First-principles data

formula & space group & case & method & computed E$_{gap}$ [eV] \\
\hline
Al$_3$InP$_4$ & Amm2 & - & HSE06 hybrid DFT & 2.08 \\
SnInAu & C2/m & - & HISS+SOC & 0.00 \\
Mg$_2$BeSeTe$_2$ & Imm2 & -1.2% isotropic strain within the (010) plane & HSEsol & 2.27 \\
Sn$_3$TiS$_7$Se & R3m & +1% uniaxial deformation along [0001] & GW (G0W0@HSE06) & 1.55 \\